First-principles data

1. Si vacancy with added 3 H near the interface of nitrided SiO2 on 4H-SiC(11-20), 2.2 Å into the 4H-SiC from interface 1: DFT-r2SCAN (remark: one site in one model; the defect moves or rebonds away from this site; not checked against measurements) binding energy (positive if bound) relative to 3 separate atoms of interstitial H 6.8 Å into the 4H-SiC (Fermi level at the VBM of 4H-SiC) 6.14 eV